First-principles data

r2SCAN+rVV10 gives HfCl4 adsorbed on a full inhibitor layer of (tert-butyl)(dimethylamino)dimethylsilane (bound by SiMe2(tBu)(NMe2) → SiC8H20N* + ½ H2; 2.0 per nm²), less one molecule per cell, on W(110) (clean surface) (1.48 nm² periodic slab model) a shortest distance from the molecule's Cl to the surface's W of 2.65 angstrom, a shortest distance from the molecule's Hf to the surface's W of 2.54 angstrom, a z-position of the precursor Hf relative to the top heavy atom of the undisturbed layer of -3.6 angstrom and a total Bader charge of the adsorbed molecule of -0.98 e.